First-principles data

Within LC-ωPBE-D3(BJ)/SMD//B3LYP-D4, In–O bond cleavage in In(OH)F(H2O)-OIn(OH)2(H2O) (a cluster model of In2O3) by HF2⁻ in aqueous solution (3 additional explicit water molecules, 1 M etchant, pathway in which the metal first binds the incoming group) (remark: this method missed its lab check; includes the metal's uptake of water; the metal may hold too few waters; forms with a further bridge, which can be much lower, were left out) is found to have a product-complex free energy at 25 °C, referenced to the free reactants of -56.4 kJ mol⁻¹.
Within r2SCAN meta-GGA, an O atom (bonded to 1 In and 2 Ga; 2.26 Å from the defect) at an O vacancy holding one H (charge +1; as H on metal; the missing O was bonded to 3 Ga; nearest metals Ga at 1.5 Å, Ga at 1.9 Å, Ga at 3.4 Å, Ga at 3.6 Å and Ga at 3.6 Å) in amorphous In-Ga mixed oxide with a molar In-to-Ga ratio of 1:5 (remark: not checked against measurements; a learned potential made the glass; includes a lasting rearrangement of the glass; without the cell's charged background, about 0.2 eV higher per unit of positive charge; with the core hole its sign may differ) is found to have an initial-state O 1s core-level binding energy shift relative to the O average in the defect-free film of -0.17 eV and an initial-state contribution to the O 1s binding energy shift, referenced to the same atom with no defect present of -0.17 eV.
A complex of a Mg-for-Si substitution and a B-for-Si substitution (MgSi–BSi) in β-Si3N4 (most stable geometry for each charge state) was studied in HSE06 hybrid DFT (remark: the supercell may bias an open shell's anisotropy; not checked against measurements), where its strain derivative of the formation energy in charge state 0 under tensile biaxial strain in the (001) plane equals -321 meV/%, its dE_f/dε for uniaxial stress ∥ [100] (ε > 0 in tension, q = 0, min. over orientations) equals -136 meV/% and its strain derivative of the defect formation energy for uniaxial stress along [100] (tensile strain positive), charge state 0, maximum over defect orientations equals -23 meV/%.
The reaction O-Ni(dmamp)* + H2O → O-Ni(OH)* + Hdmamp (co-reactant's ligand exchange; following O-H* + Ni(dmamp)2 → O-Ni(dmamp)* + Hdmamp; the grafted Ni is bonded to one O and one OH of the surface; dmamp = 1-dimethylamino-2-methyl-2-propoxo) on alpha-cristobalite SiO2 (101) surface, single silanol coverage 4.9 /nm² (1.63 nm² supercell) was studied in transition-state theory on r²SCAN+rVV10 (remark: this method missed its lab check on barriers; a lower path may exist; a spin crossing wasn't calculated; the products lie above the transition state; the reference surface isn't in its lowest form; the reference surface relaxed to a lower form), where its log₁₀ of the first-order rate constant for reaction from the adsorbed state, in s⁻¹, at 100 °C equals 8.5, its log₁₀ of the first-order rate constant for reaction from the adsorbed state, in s⁻¹, at 200 °C equals 9.4, its log₁₀ of the first-order rate constant for reaction from the adsorbed state, in s⁻¹, at 300 °C equals 10.0 and its log₁₀ of the first-order rate constant for reaction from the adsorbed state, in s⁻¹, at 400 °C equals 10.4.
Mo on Zr's site in monoclinic ZrO2 [P21/c] (in its lowest form at each charge) was studied in r2SCAN meta-GGA (remark: not checked against measurements), where its min eig(Pij), elastic dipole tensor, q = +2, EF − E_VBM = 0 (positive for expansion) equals -12.5 eV, its elastic dipole tensor, middle principal component, q = +2, EF at VBM, positive if the defect expands the lattice equals -5.4 eV and its largest elastic dipole eigenvalue at charge +2, Fermi energy at the valence-band maximum (positive if the lattice expands) equals -1.3 eV.
the gas-phase silylation ScBr3 + Si2Cl6 → Sc(SiCl3)Br2 + SiBrCl3 was studied in transition-state theory with Eckart tunneling on PBE0-D3(BJ)//ωB97X-D3(BJ) (remark: not checked against measurements), where its log₁₀ of the rate coefficient in cm³ molecule⁻¹ s⁻¹ at 100 °C in the high-pressure limit equals -25.3, its log₁₀ of the rate coefficient in cm³ molecule⁻¹ s⁻¹ at 200 °C in the high-pressure limit equals -23.3, its log₁₀ of the rate coefficient in cm³ molecule⁻¹ s⁻¹ at 300 °C in the high-pressure limit equals -22.0 and its log₁₀ of the rate coefficient in cm³ molecule⁻¹ s⁻¹ at 400 °C in the high-pressure limit equals -21.0.
Within BEEF-vdW on rev-vdW-DF2 geometries, an ordered monolayer of the alkyne C8H6 (R-C≡CH → RCC* + ½ H2, R = phenyl) on bare Ni(111) substrate (surface density 3.21 molecules per nm², 1 in each cell) (remark: not checked against measurements) is found to have a grafting energy per molecule from the vapour onto the ungrafted surface (favourable when negative) of -1.45 eV and a φ (uncoated substrate) of 5.28 eV.
Within HSE06-D3(BJ)//r²SCAN+rVV10 with a ωB97M-V cluster correction, the etch step (*Si)2SiH2 → the surface without it + SiH2(g) (SiH2 leaving; once the site has reacted with 1 H2) on Si0.5Ge0.5(100)-(2×1), with one H on each dimer atom (at the Si that starts bonded to H at 1.49, H at 1.49, Si at 2.35 and Si at 2.35 Å, whose 2.35 Å bond breaks, 1.22 nm² cell) (remark: r2SCAN+rVV10 missed its lab check on desorption; one random arrangement of the alloy) is found to have a reaction energy to separated products of 4.85 eV.